DFT results

Q: What does r2SCAN+rVV10 give for the reaction RuCp2 → Ru(C5H5)* + C5H5* (RuCp2 = bis(cyclopentadienyl)ruthenium) on clean W(110) (cell footprint 1.13 nm²) (remark: crowded by its periodic images)?
A: The smallest of the 5 scissile ruthenium–carbon bond distances at the transition state is 3.37 Å, the longest ruthenium–carbon distance in the transition state among the 5 such bonds broken in the reaction is 5.61 Å, the lower limit on the imaginary-mode wavenumber at the TS is 44 1/cm and the zero-point correction to the TS energy referenced to the separated reactants is -0.14 eV.